Compound  Space group  System  Functional  ΔEf [eV]
defect chalcopyrite manganese thiogallate  -  neutral gallium vacancy (V_Ga) (site 1 of 2), 35-atom cell, chemical potentials of the pure elements  DFT-PBEsol  3.65
ordered Sc₀.₈In₀.₂N  No. 166  neutral nitrogen vacancy (V_N) (site 1 of 3), 30-atom cell, chemical potentials of the pure elements  DFT-PBEsol  3.64